Simulation summary

Calculations on a neutral Ga vacancy in In3GaAs4 (Pmm2) (32-atom cell, from the pure elements) with BEEF-vdW yield an E_form of 3.20 eV.
With DFT-PBEsol, we obtain for LaIrGe2(001) (Cmcm, no. 63) (slab thickness = 8.7 Å) a DOS within ~0.2 eV of EF of 0.613 states/eV per atom.
With DFT-r2SCAN, we obtain for the (100) surface of TaCoNi (I4mm) (4.7 Å film) a DOS within ~0.2 eV of EF of 0.794 states/eV per atom, a spin polarization P close to the Fermi level of -37.06 % and a largest single-site spin moment (m_max) of 1.466 μB.
Calculations on Rh3PtAl4(110) (P4/mmm, no. 123) (slab thickness = 4.1 Å) with DFT-PBEsol yield a vacuum work function of 4.87 eV.
Calculations on In2AlN2P(010) (Imm2, no. 44) (slab thickness = 5.0 Å) with DFT-PBEsol yield an average nearest-neighbor distance of 2.192 Å, an extent of the slab's atomic coordinates along the surface normal of 3.715 Å and a smallest interatomic separation of 1.967 Å.
With DFT-r2SCAN, we obtain for Si substituting for Ge (site 4 of 4) in ZrMn6GaGe5 (P-6m2, no. 187) (sublattice concentration 1/15) an a of 5.087 Å, a unit-cell edge length c of 8.200 Å, a mean dopant–neighbour distance over the 8 closest atoms of 2.638 Å and a relative change in mean atomic volume of -0.456 %.
With DFT-PBEsol, we obtain for Sc substituting for Nb in eta-Nb3Cr3C (sublattice concentration 1/12) a DOS within ~0.4 eV of EF of 0.812 states/eV per atom.
With r2SCAN+D3(BJ)-ATM, we obtain for tetragonal sodium aluminum hydride(101) (slab thickness = 13.5 Å) an E_surf of 0.33 J m-2.
Calculations on As substituting for S in MgAg2SnS4 (P-42m) (1 in 16) with DFT-HSE06 yield a theoretical width of the largest electronic gap close to EF of 1.001 eV, a theoretical highest occupied to lowest unoccupied eigenvalue gap of 1.001 eV, a net spin magnetic moment per cell of 1 μB and a largest single-site spin moment (m_max) of 0.363 μB.
With AM05, we obtain for Hf4ZnAlN2(11-20) (P-6m2, no. 187) (slab thickness = 8.0 Å) a vacuum work function of 2.62 eV.
With DFT-r2SCAN, we obtain for La8IrRuZn6 (Cmmm, no. 65) an average volume per atom of 25.3 A^3/atom.
Calculations on nickel(II) oxide (I4/mmm, no. 139) with rev-vdW-DF2 yield a net magnetization of 0.75 Bohr magnetons per atom.
Calculations on Se substituting for B in B27-titanium monoboride (sublattice concentration 1/16) with r2SCAN+SOC yield a DOS within ~0.4 eV of EF of 0.458 states/eV per atom.
Calculations on AgCd2GaS4 (I-42m, no. 121) with PET-OMAD-S (machine-learned potential) yield a Voigt–Reuss–Hill shear modulus of 19.54 GPa, a VRH-averaged elastic modulus E of 53.15 GPa, a second-order elastic constant C11 of 80.00 GPa, a second-order elastic constant C12 of 56.64 GPa, a second-order elastic constant C13 of 55.40 GPa and a second-order elastic constant C33 of 76.57 GPa.
With PET-MAD-S 1.6 (machine-learned potential), we obtain for Sc2NbB6 (P6/mmm) a bulk modulus K of 182 GPa.
Calculations on Na substituting for Rb in RbKS (Pnma, no. 62) (sublattice concentration 1/8) with HISS yield a theoretical width of the largest electronic gap close to EF of 3.652 eV and a theoretical highest occupied to lowest unoccupied eigenvalue gap of 3.652 eV.
Calculations on neutral antisite N on the As sublattice (next to 3 Ga and 1 In) in InGa5N4As2 (Cm, no. 8) (36-atom host supercell, chemical potentials taken from the elemental phases) with DFT-r2SCAN yield an E_form of -0.72 eV.
With DD-r2SCANH, we obtain for Se substituting for F (site 1 of 3) in Cs3YF6 (P-1, no. 2) (sublattice concentration 1/18) (remark: doubtful) a theoretical width of the largest electronic gap close to EF of 4.739 eV.
Calculations on Ti2WGe2 (P4/mbm, no. 127) with DFT-HSE06 (remark: doubtful: it includes the strain energy of another functional's geometry) yield a ΔEf of -0.54 eV per atom.
Calculations on a (100) film of Fe2Co3Ni2 (about 8 Å thick (on the ordered crystal's own axes), with Cu for the outermost Fe) with HSEsol yield a vacuum work function of 4.38 eV.
Calculations on neutral antisite Sb on the P sublattice (site 3 of 3) in GaAlPSb (Pm, no. 6) (24-atom host supercell, chemical potentials taken from the elemental phases) with BLYP (remark: doubtful: it includes the strain energy of another functional's geometry) yield an E_form of 1.56 eV.
With DFT (LDA), we obtain for a nanosheet of Hf3SnS8 (P2/m, no. 10) (N = 2 layers) an E_vac − E_VBM of 6.76 eV.
Calculations on NiAu8(001) (I4/mmm, no. 139) (slab thickness = 4.0 Å) with PBEsol+SOC (remark: doubtful) yield a DOS within ~0.2 eV of EF of 0.594 states/eV per atom.
With r2SCAN+rVV10, we obtain for a neutral Pt-on-Ta antisite in TaVPt6 (P4/mmm) (32-atom cell, from the pure elements) an E_form of 2.22 eV.
Calculations on VSe2H (R3m, no. 160) with rev-vdW-DF2 yield a lowest photon energy hν with α ≥ 10 μm⁻¹ of 1.635 eV, an optical reflectivity at a wavelength of 589 nm of 49.66 %, an index of refraction n for 589 nm light of 5.043, an Im(ñ) at 589 nm of 1.885, an index of refraction n for 193 nm light of 1.183 and an Im(ñ) at 193 nm of 1.550.
Calculations on Cd3HgMg4S2Se6 (Cm, no. 8) with DFT-PBEsol yield a direction-averaged hole mass mh (harmonic mean) of 0.304 mₑ and a mixing enthalpy with respect to P3m1 Cd2Mg2SSe3 and P3m1 Hg2Mg2SSe3 of -2.441 meV/atom.
Calculations on ZrTi2Nb6(010) (C2/m, no. 12) (slab thickness = 4.6 Å) with DFT-HSE06 (remark: doubtful: it includes the strain energy of another functional's geometry) yield an E_surf of 2.00 J m-2.
With SOGGA11, we obtain for neutral antisite Ge on the Li sublattice in Li2PbGeSe4 (I-42m, no. 121) (32-atom host supercell, chemical potentials taken from the elemental phases) an E_form of 3.13 eV.
Calculations on Mg2FeGa3(010) (Cmcm, no. 63) (slab thickness = 8.5 Å) with PET-OMat-S (machine-learned potential) yield an E_surf of 1.18 J m-2.
Calculations on W substituting for Ta in MgTiTa (P4/nmm, no. 129) (sublattice concentration 1/8) with DFT-r2SCAN yield a DOS within ~0.4 eV of EF of 0.878 states/eV per atom.
With SevenNet-l3i5 (machine-learned potential), we obtain for Ca2Zr3O8(100) (C2/m, no. 12) (slab thickness = 5.2 Å) an E_surf of 0.68 J m-2.
Calculations on Zr2Fe2Cu (C2/c, no. 15) with DFT-HSE06 yield a DOS within ~0.4 eV of EF of 0.540 states/eV per atom.